DFT results

amorphous-phase In2O3, O atom (bonded to 4 In; 3.54 Å from the defect) at an O vacancy (charge +2; the missing O was bonded to 3 In; nearest metals In at 2.3 Å, In at 2.4 Å, In at 3.3 Å, In at 3.4 Å and In at 4.0 Å) | DFT (r2SCAN) (remark: such values missed their lab check; a learned potential made the glass; includes a lasting rearrangement of the glass) | ¹⁷O quadrupole coupling C_Q (eQV_zz/h) 2.62 MHz | quadrupole asymmetry parameter η 0.40
amorphous Ga2O3, O atom (bonded to 3 Ga; 2.74 Å from the defect) at an O vacancy with one H 2.9 Å away (charge -1; as H on metal; the missing O was bonded to 3 Ga; the metals nearest to the vacant site are Ga at 1.3 Å, Ga at 1.6 Å, Ga at 2.6 Å, Ga at 3.5 Å and Ga at 3.5 Å) | DFT (r2SCAN) (remark: such values missed their lab check; a learned potential made the glass; metals trap two of the electrons) | ¹⁷O quadrupole coupling C_Q (eQV_zz/h) 6.44 MHz | quadrupole asymmetry parameter η 0.25
amorphous phase of In-Ga-Zn-O with 2:1:2 cation stoichiometry, O atom (bonded to 2 In and 2 Zn; 3.02 Å from the defect) at an O vacancy (charge 0; the missing O was bonded to 1 Ga and 3 Zn; nearest metals Zn at 1.2 Å, Ga at 1.9 Å, Zn at 2.3 Å, Zn at 2.6 Å and Zn at 3.6 Å) | DFT (r2SCAN) (remark: such values missed their lab check; a learned potential made the glass) | ¹⁷O quadrupole coupling C_Q (eQV_zz/h) 3.59 MHz | quadrupole asymmetry parameter η 0.60
amorphous In-Ga-Zn oxide (In:Ga:Zn = 1:3:6), O atom (bonded to 1 In, 1 Ga and 2 Zn; 3.15 Å from the defect) at an O vacancy holding two H (charge +2; as one H on metal and a hydroxyl; the missing O was bonded to 3 In and 1 Zn; nearest metals In at 2.2 Å, In at 2.4 Å, Zn at 2.5 Å, In at 3.1 Å and In at 3.2 Å) | HSE06 on r2SCAN geometries (remark: such values missed their lab check; a learned potential made the glass) | ¹⁷O quadrupole coupling C_Q (eQV_zz/h) -1.61 MHz
amorphous GaZnO_x (Ga/Zn = 2/1), O atom (bonded to 2 Ga and 2 Zn; 3.24 Å from the defect) at interstitial H (charge +1; as a hydroxyl; nearest metals Zn at 2.3 Å, Ga at 2.4 Å, Zn at 2.8 Å, Ga at 3.0 Å and Ga at 3.1 Å) | LAK on r2SCAN geometries (remark: such values missed their lab check; a learned potential made the glass) | ¹⁷O quadrupole coupling C_Q (eQV_zz/h) 2.55 MHz
low-density a-InGaZnO4 (ρ = 5.24 g/cm³), O atom (bonded to 1 In, 1 Ga and 1 Zn; 2.60 Å from the defect) at an O vacancy with one H 2.4 Å away (charge -1; as H on metal; the missing O was bonded to 1 Ga and 2 Zn; the metals nearest to the vacant site are Zn at 1.5 Å, Ga at 1.6 Å, Zn at 1.6 Å, Zn at 3.5 Å and Ga at 3.6 Å) | DFT (r2SCAN) (remark: such values missed their lab check; a learned potential made the glass; metals trap two of the electrons, and in HSE06 such forms are almost never as stable as charge +1) | ¹⁷O quadrupole coupling C_Q (eQV_zz/h) 4.95 MHz | quadrupole asymmetry parameter η 0.59
amorphous In-Ga-Zn oxide (In:Ga:Zn = 3:2:1), O atom (bonded to 3 In and 1 Zn; 3.43 Å from the defect) at an O vacancy (charge 0; the missing O was bonded to 4 In; nearest metals In at 1.7 Å, In at 2.1 Å, In at 2.1 Å, In at 2.3 Å and Ga at 3.3 Å) | DFT (r2SCAN) (remark: such values missed their lab check; a learned potential made the glass) | ¹⁷O quadrupole coupling C_Q (eQV_zz/h) 1.14 MHz | quadrupole asymmetry parameter η 0.43
amorphous InGaO_x (In/Ga = 1/1), O atom (bonded to 2 In and 1 Ga; to 2 In and 2 Ga without the defect; 2.78 Å from the defect) at an O vacancy holding two H (charge 0; as two H on metals; the missing O was bonded to 3 In and 1 Ga; nearest metals In at 1.9 Å, In at 2.1 Å, Ga at 2.4 Å, In at 2.5 Å and In at 3.9 Å) | DFT (r2SCAN) (remark: such values missed their lab check; a learned potential made the glass) | ¹⁷O quadrupole coupling C_Q (eQV_zz/h) 4.40 MHz | quadrupole asymmetry parameter η 0.62
amorphous phase of In-Ga-Zn-O with 1:2:1 cation stoichiometry, O atom (bonded to 3 In and 1 Ga; 3.41 Å from the defect) at an O vacancy (charge +2; the missing O was bonded to 1 In and 2 Zn; nearest metals Zn at 2.0 Å, In at 2.0 Å, Zn at 2.1 Å, Ga at 3.5 Å and In at 3.7 Å) | LAK on r2SCAN geometries (remark: such values missed their lab check; a learned potential made the glass; includes a lasting rearrangement of the glass; the sign means little, as η is near 1) | ¹⁷O quadrupole coupling C_Q (eQV_zz/h) -2.18 MHz
amorphous GaZnO_x (Ga/Zn = 1/1), O atom (bonded to 2 Ga and 1 Zn; 3.50 Å from the defect) at an O vacancy (charge +2; the missing O was bonded to 4 Zn; nearest metals Zn at 1.8 Å, Zn at 2.1 Å, Zn at 2.4 Å, Zn at 2.5 Å and Ga at 3.0 Å) | LAK on r2SCAN geometries (remark: such values missed their lab check; a learned potential made the glass) | ¹⁷O quadrupole coupling C_Q (eQV_zz/h) 4.24 MHz
amorphous In-Ga-Zn oxide (In:Ga:Zn = 3:1:1), O atom (bonded to 2 In, 1 Ga and 1 Zn at 1.90 to 2.30 Å), defect-free, quenched sample 5 | HSE06 on r2SCAN geometries (remark: such values missed their lab check; a learned potential made the glass; the sign means little, as η is near 1) | ¹⁷O quadrupole coupling C_Q (eQV_zz/h) -2.35 MHz
amorphous GaZnO_x (Ga/Zn = 1/2), O atom (neighbours Ga at 1.91 Å (which has 3 O), Zn at 1.94 Å (4 O), Zn at 2.00 Å (4 O), Zn at 2.00 Å (3 O); 2.5 Å from the defect) at an O vacancy holding one H (charge +1; as H on metal; the missing O was bonded to 1 Ga and 3 Zn; nearest metals Ga at 1.7 Å, Zn at 2.2 Å, Zn at 2.3 Å, Zn at 2.6 Å and Zn at 3.4 Å) | DFT (r2SCAN) (remark: such values missed their lab check; a learned potential made the glass) | ¹⁷O quadrupole coupling C_Q (eQV_zz/h) -2.47 MHz | quadrupole asymmetry parameter η 0.54